[RPBE on r²SCAN+rVV10 geometries] one Ga atom on a substrate-free 1T-ZrS2 single layer with an isolated S vacancy in the upper atomic plane of S (remark: the same calculation in r2SCAN+rVV10 missed its lab check; a site away from the opening is lower): adsorption energy at the most stable site, relative to the isolated atom (positive = bound) = 1.79 eV, energy change from an adatom on the pristine sheet to the most stable site = 0.28 eV